Simulation summary

[perturbation theory (r2SCAN)] TlNbCl6 [R-3], temperature: 300, bands: hse06, carriers: holes, doping: 19: electronic dielectric constant supplied to AMSET = 4.3
[r²SCAN] Ac2O2Te [I4/mmm], temperature: 300, carriers: holes, doping: 19: electronic dielectric constant supplied to AMSET = 5.6, static dielectric constant used in AMSET = 18.7, effective polar-optical-phonon (POP) energy = 30 meV, longitudinal modulus M passed to AMSET = 109 GPa
[perturbation theory (r2SCAN)] Au3TaTe4 [P-43m], temperature: 300, bands: hse06, carriers: electrons, doping: 19: electronic dielectric constant supplied to AMSET = 9.2
[perturbation theory (r2SCAN)] Cu3NbPdTe4 [P-43m], temperature: 300, bands: hse06, carriers: electrons, doping: 19: electronic dielectric constant supplied to AMSET = 13.8
[perturbation theory (r2SCAN)] ordered Mg0.5Hg0.5O [R-3m], temperature: 300, bands: hse06, carriers: holes, doping: 19: electronic dielectric constant supplied to AMSET = 4.8
[perturbation theory (r2SCAN)] YHSe [P-6m2]: electronic dielectric constant supplied to AMSET = 7.8
[perturbation theory (r2SCAN)] BaAgTeBr [P4/nmm], temperature: 300, bands: hse06, carriers: electrons, doping: 19: electronic dielectric constant supplied to AMSET = 6.4
[perturbation theory (r2SCAN)] CuBe2BS4 [Pmn21], temperature: 300, bands: hse06, carriers: holes, doping: 19: electronic dielectric constant supplied to AMSET = 6.1